Computed values

Calculations on CaRu2SiGe (space group No. 107) (constrained to the CaCo2SiGe lattice) with r²SCAN yield an average DOS within approximately ±0.2 eV of the Fermi level of 0.625 states/eV per atom, a free-carrier plasma energy averaged over all directions of 4.568 eV, an ab-plane unscreened plasma frequency of 4.905 eV, a ħω_p,c of 3.803 eV, an orientationally averaged ρλ figure of merit of 10.26 10⁻¹⁶ Ω m² and a ρλ figure of merit for basal-plane transport of 9.273 10⁻¹⁶ Ω m². Calculations on SrPdCl6 (space group No. 166) with GGA-PBEsol (remark: doubtful) yield a static dielectric constant κ of 10.7. Calculations on SrMg2N2 (space group No. 164) (under uniaxial strain of -0.75% in the [1-100] direction) with AM05 yield a volume of 14.3 Å3/atom. With GGA-PBEsol, we obtain for SrLi2PtPb (space group I4mm) an elastic stiffness coefficient c33 of 54.07 GPa, an elastic stiffness coefficient c44 of 25.00 GPa, a Poisson's ratio νH in the Hill approximation of 0.280, a longitudinal sound velocity vl (polycrystalline) of 2.936 km/s, a transverse sound velocity vt of the polycrystalline aggregate of 1.623 km/s and a Debye temperature from elastic constants of 190.8 K. Calculations on NbCo2Cu (space group No. 225) with PBEsol+DMFT yield a maximum long-time d-shell magnetic moment in the paramagnetic phase of 0.136 μ_B, a largest instantaneous d-electron local moment of 1.732 μ_B and a mass enhancement m*/m of 1.392. With rigid-ion Morse (force field), we obtain for Sr2TiSnO6 (space group I4/m) (remark: doubtful) a volume of 12.7 Å3/atom. Calculations on Ga4AlPSb4 (space group No. 160) with GGA-PBEsol yield a minimum optical phonon frequency ω_min at the Γ point (imaginary modes negative) of 33.87 cm-1. Calculations on ScBiO3 (space group No. 9) (ε_biax = -1.5% in the (001) plane) with GGA-PBEsol (remark: without LO-TO splitting) yield a top zone-centre optical mode of 663 cm-1.